First-principles data

monoclinic Ag2SrSe2 (space group #15) by DFT-HSE06 -> mean first-shell distance ⟨R⟩ for the Se site 2.663 angstrom
monoclinic HSbSe2 (space group #12) by r2SCAN+D3(BJ) -> mean first-shell distance ⟨R⟩ for the Se site 2.019 angstrom
monoclinic MoMgSe4 (space group #13) by DFT-r2SCAN -> mean first-shell distance ⟨R⟩ for the Se site 2.553 angstrom
monoclinic C4H6Se2 (space group #14) by HSE06+D3 -> mean first-shell distance ⟨R⟩ for the Se site 1.632 angstrom